compound	system	functional	remark	transition level above valence band of amorphous Al2O3 (+1/0) [eV]
missing O atom with F added, near the boundary of amorphous Al2O3 on amorphous SiO2	in the amorphous Al2O3, 2.1 Å away from interface 1	HISS	one site in one model; a metastable level in HSE06; the glass itself may hold the carrier; the same calculation in HSE06 missed its lab check	5.80